{"formula": "C2H10F10N2Np2", "sg": "No. 15", "xc": "r2SCAN+rVV10 shifted to the HSE06 gap", "long-wavelength refractive index": 1.59, "high-frequency dielectric constant ε∞": 2.53, "n(589 nm)": 1.61, "optical birefringence (λ → ∞)": 0.009, "optical anisotropy Δn (589 nm)": 0.012, "V-number": 57}
{"formula": "Ti2Sn(PO4)3", "sg": "No. 167", "xc": "r2SCAN+U", "zz component of the P electric-field-gradient tensor in its principal axis system [×10²¹ V/m²]": -0.38, "P quadrupolar asymmetry parameter ηQ": 0.99}
{"formula": "BaBi2Te4", "sg": "No. 63", "xc": "r2SCAN+rVV10", "electron effective mass m* [m_0]": 0.20}
{"formula": "Rb3Y2ScTe6", "sg": "No. 12", "xc": "r2SCAN+rVV10", "a-axis hole mass mh,a [m_0]": 0.36, "b-axis hole effective mass [m_0]": 0.37, "hole effective mass perpendicular to the ab plane [m_0]": 2.8}